DFT results

With PBEsol, we obtain for KPtF6 (R-3m) a minimum optical phonon frequency ω_min at the Γ point (imaginary modes negative) of -28.34 cm^-1.
With PBEsol, we obtain for In2GaAs2Sb (I-4m2) a minimum optical phonon frequency ω_min at the Γ point (imaginary modes negative) of 38.54 cm^-1.